compound  method  remark  result
TiN(001)–HfN(001) interface  r2SCAN+rVV10  -  work of interfacial separation per unit area 1.61 J/m2; work of adhesion (capped at twice the metal surface energy) 1.61 J/m2; contact angle θ 95.7 °; interfacial distance 2.49 Å
I4/mmm TiH2(101) on P63/mmc Ru(0001)  r2SCAN+rVV10  -  interface separation energy 3.86 J/m2; smallest cross-interface atomic separation 1.83 Å; work function difference (TiH<sub>2</sub> minus Ru) -1.01 eV
tetragonal Ni<sub>3</sub>P(110) covered by cubic Mo(110)  r2SCAN+rVV10  -  interface separation energy 4.03 J/m2; smallest cross-interface atomic separation 2.38 Å; work function difference (Mo minus Ni<sub>3</sub>P) -0.0888 eV
hexagonal NdGa<sub>2</sub>(10-11) covered by rhombohedral PtCoO<sub>2</sub>(01-12)  r2SCAN+rVV10  -  interface separation energy 2.29 J/m2; smallest cross-interface atomic separation 1.91 Å; work function difference (PtCoO<sub>2</sub> minus NdGa<sub>2</sub>) 1.02 eV
rhombohedral MoS<sub>2</sub>(0001) covered by orthorhombic ScGe(111), fit 2  r2SCAN+rVV10  this method failed a lab check: work of separation  interface separation energy 0.583 J/m2
cubic Co(100) covered by cubic Li(100)  r2SCAN+rVV10  -  interface separation energy 1.96 J/m2; smallest cross-interface atomic separation 2.60 Å; work function difference (Li minus Co) -1.42 eV
rhombohedral Sb<sub>2</sub>Te<sub>2</sub>Se(0001) covered by trigonal CaMg<sub>2</sub>Sb<sub>2</sub>(10-11)  r2SCAN+rVV10  -  interface separation energy 0.337 J/m2; smallest cross-interface atomic separation 3.03 Å; interface dipole -0.138 eV
hexagonal Nb<sub>2</sub>AlC(0001) covered by cubic HfN(100)  r2SCAN+rVV10  -  interface separation energy 3.05 J/m2; smallest cross-interface atomic separation 2.76 Å; work function difference (HfN minus Nb<sub>2</sub>AlC) -2.62 eV
rhombohedral Ti<sub>8</sub>C<sub>5</sub>(01-12) covered by cubic Pt(100)  r2SCAN+rVV10  -  interface separation energy 4.77 J/m2; smallest cross-interface atomic separation 2.09 Å; work function difference (Pt minus Ti<sub>8</sub>C<sub>5</sub>) 2.14 eV
hexagonal AlN(11-20) covered by monoclinic Bi<sub>2</sub>O<sub>3</sub>(010)  r2SCAN+rVV10  -  interface separation energy 1.25 J/m2; smallest cross-interface atomic separation 1.77 Å; interface dipole -0.723 eV
hexagonal Pd<sub>2</sub>Si(11-21) covered by hexagonal WC(11-20)  r2SCAN+rVV10  -  interface separation energy 3.39 J/m2; smallest cross-interface atomic separation 1.88 Å; work function difference (WC minus Pd<sub>2</sub>Si) -0.373 eV
Fm-3m Ir2P(110) on P4mm PbTiO3(100), fit 2  r2SCAN+rVV10  this method failed a lab check: work of separation  interface separation energy 1.46 J/m2